DFT results

Ga2 Ni1 Y1 in R-3m, in the YNiSi2 lattice by hybrid DFT (HSE06) → N(E) within ~0.2 eV of EF 0.342 states/eV per atom, mean Fermi velocity ⟨vF⟩ 6.437 10⁵ m/s
Si4 Ta1 Ti1 in Cm by DFT-PBEsol → N(E) within ~0.2 eV of EF 0.417 states/eV per atom, Drude plasma energy ħω_p averaged over directions 3.890 eV, ⟨ρλ⟩ (orientational average) 16.06 10⁻¹⁶ Ω m²
Al2 Co2 Si1 in P-3m1, -1% uniaxial deformation along [0001] by DFT-PBEsol → N(E) within ~0.2 eV of EF 0.610 states/eV per atom, E(ε) − E(0) 1.153 meV atom⁻¹, stress along the uniaxial loading direction (positive for tension) -2.866 GPa
NiAs-type NbS in P63/mmc by AM05 → N(E) within ~0.2 eV of EF 0.690 states/eV per atom, mean Fermi velocity ⟨vF⟩ 5.263 10⁵ m/s
Lu1 S3 Sc2 in P-3m1 by hybrid DFT (HSE06) → N(E) within ~0.2 eV of EF 0.416 states/eV per atom, Voigt–Reuss–Hill shear modulus 54.22 GPa, aggregate Young's modulus Y (VRH) 139.2 GPa, elastic constant C11 177.9 GPa, elastic constant C12 53.04 GPa, elastic constant C13 87.95 GPa
La2 Pt1 Se1 in P4/mmm by DFT-PBEsol → N(E) within ~0.2 eV of EF 1.053 states/eV per atom, mean Fermi velocity ⟨vF⟩ 3.788 10⁵ m/s, Voigt–Reuss–Hill shear modulus 27.06 GPa, aggregate Young's modulus Y (VRH) 72.73 GPa, elastic constant C11 108.2 GPa, elastic constant C12 76.56 GPa
Ge1 Pb1 Te4 in I422 by DFT (r2SCAN) → N(E) within ~0.2 eV of EF 0.129 states/eV per atom
Zr2Ta2CoIrSi4 in C222 by DFT (LDA) → N(E) within ~0.2 eV of EF 0.951 states/eV per atom, spin polarization near EF -6.59 %, maximum site-projected spin moment 0.667 μ_B
Ag2 Sn3 Sr1 in P6/mmm by hybrid DFT (HSE06) → N(E) within ~0.2 eV of EF 0.265 states/eV per atom, Voigt–Reuss–Hill shear modulus 17.43 GPa, aggregate Young's modulus Y (VRH) 47.10 GPa, elastic constant C11 91.44 GPa, elastic constant C12 33.58 GPa, elastic constant C13 28.07 GPa
Fe1 Ti4 in I4/m, under 3 GPa by DFT-PBEsol → N(E) within ~0.2 eV of EF 1.268 states/eV per atom
Ca2AuIn3 in Cm by BEEF-vdW → N(E) within ~0.2 eV of EF 0.402 states/eV per atom
Co1 Hf4 Pd1 in P4/mmm by DFT-PBEsol → N(E) within ~0.2 eV of EF 0.843 states/eV per atom, spin polarization near EF -9.62 %, maximum site-projected spin moment 0.560 μ_B
Au1 Cd1 in R-3m by DFT-PBEsol → N(E) within ~0.2 eV of EF 0.307 states/eV per atom, Voigt–Reuss–Hill shear modulus 20.68 GPa, aggregate Young's modulus Y (VRH) 58.63 GPa, elastic constant C11 139.7 GPa, elastic constant C12 101.0 GPa, elastic constant C13 102.9 GPa
Ag1 La1 Zn2 in R-3m by r2SCAN+SOC → N(E) within ~0.2 eV of EF 0.870 states/eV per atom, mean Fermi velocity ⟨vF⟩ 4.083 10⁵ m/s
Ge1 Mo1 Si1 in I4mm by hybrid DFT (HSE06) → N(E) within ~0.2 eV of EF 0.054 states/eV per atom, Voigt–Reuss–Hill shear modulus 181.1 GPa, aggregate Young's modulus Y (VRH) 420.6 GPa, ν (Hill average) 0.161, vL (polycrystal) 7.601 km/s, aggregate shear-wave velocity VS 4.831 km/s
Cu1 Sb1 Te1 in Pmn21, in the NiSbTe lattice by N12 → N(E) within ~0.2 eV of EF 0.387 states/eV per atom
cubic TiAl3, +0.5% uniaxial deformation along [110] by GW (G0W0@PBE) → N(E) within ~0.2 eV of EF 0.622 states/eV per atom, mean Fermi velocity ⟨vF⟩ 5.239 10⁵ m/s
Hf4 N1 in Cmmm, in the Ti4N lattice by DFT (r2SCAN) → N(E) within ~0.2 eV of EF 0.432 states/eV per atom, Drude plasma energy ħω_p averaged over directions 3.705 eV, ⟨ρλ⟩ (orientational average) 17.61 10⁻¹⁶ Ω m²
rhombohedral As by GAM → N(E) within ~0.2 eV of EF 0.073 states/eV per atom
ordered Mo0.375W0.625 in Cmmm, in the Ta3W5 lattice by HISS → N(E) within ~0.2 eV of EF 0.339 states/eV per atom
C1 Ti1 Zr1 in P-62m by SCAN+rVV10 → N(E) within ~0.2 eV of EF 0.579 states/eV per atom
S1 Se2 Te1 Zn4 in P4/mmm by DFT (r2SCAN) → N(E) within ~0.2 eV of EF 0.182 states/eV per atom
TiHf3 in P4/mmm by vdW-DF3-opt1 → N(E) within ~0.2 eV of EF 1.670 states/eV per atom, mean Fermi velocity ⟨vF⟩ 3.143 10⁵ m/s
MgScPt in Cmcm, -1.5% biaxial strain in the (001) plane by r2SCAN+SOC → N(E) within ~0.2 eV of EF 0.565 states/eV per atom, E(ε) − E(0) 4.781 meV atom⁻¹, average in-plane stress (σxx + σyy)/2 (tensile > 0) -2.814 GPa
gamma-MoC in P-6m2, -2% (0001) biaxial strain by r2SCAN+rVV10 → N(E) within ~0.2 eV of EF 0.190 states/eV per atom, mean Fermi velocity ⟨vF⟩ 5.839 10⁵ m/s, E(ε) − E(0) 22.02 meV atom⁻¹, average in-plane stress (σxx + σyy)/2 (tensile > 0) -17.72 GPa
Ir1 O2 in P42/mnm, +1% uniaxial deformation along [100] by DFT (r2SCAN) → N(E) within ~0.2 eV of EF 0.480 states/eV per atom, E(ε) − E(0) 0.347 meV atom⁻¹, stress along the uniaxial loading direction (positive for tension) 1.052 GPa
Au2 Pd1 Zn2 in R-3m, (0001) biaxial strain, ε∥ = -1.5%, ε⊥ = 0 by DFT-PBEsol → N(E) within ~0.2 eV of EF 0.204 states/eV per atom, E(ε) − E(0) 8.605 meV atom⁻¹, average in-plane stress (σxx + σyy)/2 (tensile > 0) -6.369 GPa
V8Rh in I4/mmm, +2.4% uniaxial strain along [001], other dimensions held by hybrid DFT (HSE06) → N(E) within ~0.2 eV of EF 0.788 states/eV per atom, E(ε) − E(0) 7.827 meV atom⁻¹, stress along the uniaxial loading direction (positive for tension) 8.038 GPa
Lu1 Si2 in I41/amd by DFT (r2SCAN) → N(E) within ~0.2 eV of EF 0.318 states/eV per atom, Drude plasma energy ħω_p averaged over directions 5.242 eV, Drude ħω_p (ab-plane component) 4.274 eV, Drude plasma energy ħω_p along the c axis 6.776 eV, ⟨ρλ⟩ (orientational average) 14.60 10⁻¹⁶ Ω m², basal-plane ρλ 20.05 10⁻¹⁶ Ω m²
Ba2 Ir1 O4 in I4/mmm, -1% (110) biaxial strain by HSE12+SOC → N(E) within ~0.2 eV of EF 0.161 states/eV per atom, E(ε) − E(0) 2.160 meV atom⁻¹, average in-plane stress (σxx + σyy)/2 (tensile > 0) -2.349 GPa
Ni1 Pt2 V1 in P4/mmm by DFT (r2SCAN) → N(E) within ~0.2 eV of EF 0.877 states/eV per atom, mean Fermi velocity ⟨vF⟩ 2.642 10⁵ m/s, spin polarization near EF 88.48 %, maximum site-projected spin moment 1.652 μ_B
Ag1 Al2 Zr1 in P4/mmm by optB88-vdW → N(E) within ~0.2 eV of EF 0.384 states/eV per atom, mean Fermi velocity ⟨vF⟩ 5.728 10⁵ m/s